DFT results

AlGa₃Se₆ in Cm, No. 8 was studied in PBEsol+D3(BJ) (remark: doubtful: it includes the strain energy of another functional's geometry), where its mixing energy relative to Ga₂Se₃ and Al₂Se₃ in the I41md structure equals 3.104 meV atom⁻¹. Ti4AuZn in P4/mmm was studied in GGA-PBEsol, where its bulk modulus B0 equals 136 GPa. Within PET-OMat-S (machine-learned potential), a neutral germanium-site vacancy (VGe) (site 1 of 2) in SnGe₂Si₅ in Pmm2, No. 25 (supercell size: 32 atoms, reference: pure elements) is found to have a defect formation energy of 1.7 eV. CaHgO₂ in P6₃/mmc, No. 194 was studied in GGA-PBEsol (remark: without LO-TO splitting), where its highest-frequency Γ mode without LO–TO splitting equals 728 1/cm. A (101) slab of CaY₄Pt₅ in P4/mmm, No. 123 (d_slab = 10.2 Å) was studied in PET-OMAD-S (machine-learned potential), where its surface formation energy equals 1.5 J m⁻². Ta₉Mo in C2/m, No. 12 was studied in MACE-MPA-0 (machine-learned potential), where its bulk modulus B0 equals 215 GPa. Sodium incorporated on the silicon sublattice (NaSi) (site 1 of 2) in orthorhombic iron disilicide (1 in every 16 substituted) was studied in GGA-PBEsol (remark: doubtful: the moment doesn't fit the electron count, so bands are partly filled on this k-mesh), where its total magnetic moment per cell equals 0.588 μB and its largest local spin magnetic moment μ_spin equals 0.148 μB. The (11-20) surface of TaVCrC2 in R3m (7.4 Å film) was studied in r²SCAN (remark: doubtful), where its magnetization M equals 0.3 μB/atom.